First-principles data

Ti6CSb2 (Fm-3m), (111) face, film 19.1 angstroms in thickness by r2SCAN => mean nearest-neighbour (NN) spacing 2.291 Å, extent of the slab's atomic coordinates along the surface normal 17.28 Å, smallest interatomic separation 2.043 Å
lithium sulphide (Pnma), (010) face, film 7.5 angstroms in thickness by HSE06 => mean nearest-neighbour (NN) spacing 2.337 Å, extent of the slab's atomic coordinates along the surface normal 6.082 Å, smallest interatomic separation 2.302 Å
YCuP (I41md), (110) face, film 6.9 angstroms in thickness by r2SCAN => mean nearest-neighbour (NN) spacing 2.456 Å, extent of the slab's atomic coordinates along the surface normal 5.612 Å, smallest interatomic separation 2.243 Å
Pb7S5Se2 (P-1), (110) face, film 8.2 angstroms in thickness by HSE06 => mean nearest-neighbour (NN) spacing 2.734 Å, extent of the slab's atomic coordinates along the surface normal 7.623 Å, smallest interatomic separation 2.611 Å